Crystal; Symmetry; Case; expt.; Theory; Remark; Formation enthalpy [eV atom⁻¹]
trigonal CGeSi2; P3m1, no. 156; -; -; PBE; doubtful: it includes the strain energy of another functional's geometry; 0.38
monoclinic Ag2Au2Bi3K8Sb; Cm, no. 8; -; -; r²SCAN; doubtful: it includes the strain energy of another functional's geometry; -0.49
trigonal Pb2SSe; P3m1, no. 156; -; -; LDA; doubtful: it includes the strain energy of another functional's geometry; -0.52
trigonal HfN3Ti2; P-3m1, no. 164; -; -; PBE; -; -1.72
monoclinic HfS4Sn; C2/m, no. 12; -; -; PBE+D3(BJ); -; -1.05
monoclinic GeSiTi; C2/c, no. 15; -; -; PBE; doubtful: it includes the strain energy of another functional's geometry; -0.46
tungstenite (S2W); P6_3/mmc, no. 194; 2D sheet, layer number N = 1; -; r²SCAN; doubtful: it includes the strain energy of another functional's geometry; -0.89
rhombohedral C3NTi4; R-3m, no. 166; -; -; PBE; -; -1.13
Sn2Ge3; C2/m; -; -; MACE-MPA-0 (machine-learned potential); -; 0.05
orthorhombic O3Sc2; Pbcn, no. 60; -; O3Sc2 (cubic, Ia-3): formation enthalpy -1909 kJ/mol, or -3.957 eV/atom; SCAN; -; -3.87
monoclinic MgO3Si; C2/m, no. 12; -; MgO3Si (enstatite, Pbca): formation enthalpy -1548.9 kJ/mol (298 K); SevenNet-0 (machine-learned potential); -; -2.80
cubic Co6NiRuSi16; Fm-3m, no. 225; -; -; PBEsol; -; -0.52
cubic C3NSc4; Pm-3m, no. 221; -; -; r2SCAN+D3(BJ); -; -0.80
monoclinic Bi3Cu4S8Sb; Pm, no. 6; -; -; r²SCAN; -; -0.37
rhombohedral Ba2N; R-3m, no. 166; -; -; PBEsol; doubtful; -0.53
monoclinic Cl4Hf; P2/c, no. 13; -; formation enthalpy -991 kJ/mol; PBE+D3(BJ); -; -1.96
monoclinic PtS4Sn; P2/m, no. 10; 2D sheet, layer number N = 1; -; PBE+D3(BJ); -; -0.41
Ta5NbC6; P2/m; -; -; PET-OMat-S (machine-learned potential); -; -0.62
LiZrSiP; P4/nmm; -; -; LDA; -; -0.96
Li2AgBr3; C2/m; -; -; MACE-MPA-0 (machine-learned potential); -; -1.25
h-Al2Ti; -; -; -; AM05; doubtful: it includes the strain energy of another functional's geometry; -0.43
orthorhombic AlCN3Ta3; Pmm2, no. 25; -; -; LAK; doubtful: it includes the strain energy of another functional's geometry; -0.79
triclinic HfO8Zr3; P1, no. 1; -; -; TPSS; doubtful: it includes the strain energy of another functional's geometry; -3.54
monoclinic Se4SnTi; P2_1/m, no. 11; 2D sheet, layer number N = 1; -; PBE+D3(BJ); -; -0.60